Formula  Space group  Case  Functional  Remark  Maximum zone-center phonon frequency (no LO-TO splitting) [1/cm]
SrAu₄Bi₄  I4/m, No. 87  -  DFT (PBEsol)  without LO-TO splitting  147
Pt₆CoSi₇  P4/mmm, No. 123  -  HSE06 hybrid DFT  without LO-TO splitting  420
BeZn4Te5  I-4  -  PET-MAD-S 1.6 (machine-learned potential)  without LO-TO splitting  401
Y₃Ge₇  Cmmm, No. 65  -  PET-OMat-S (machine-learned potential)  without LO-TO splitting  211
CaSeF  C2/m, No. 12  -  AM05  without LO-TO splitting  352
PdPtSi2  Pmc21  -  DFT (PBEsol)  without LO-TO splitting  392
SnSi₇  P-4m2, No. 115  -  vdW-DF-cx  without LO-TO splitting  490
C₄H₅BrN₂O  P-1, No. 2  under 1 GPa pressure  rVV10  without LO-TO splitting  3489
CsNaMg₂P₂  P4mm, No. 99  -  MACE-MPA-0 (machine-learned potential)  without LO-TO splitting  329
BaMg₂Si₂O₇  C2/c, No. 15  under biaxial strain of +1.5% in the (001) plane  r2SCAN meta-GGA  without LO-TO splitting  1040
La4SeS4  C2/m  -  PET-MAD-S 1.6 (machine-learned potential)  without LO-TO splitting  262
MoCo4Pt  F-43m  -  MACE-MPA-0 (machine-learned potential)  without LO-TO splitting  252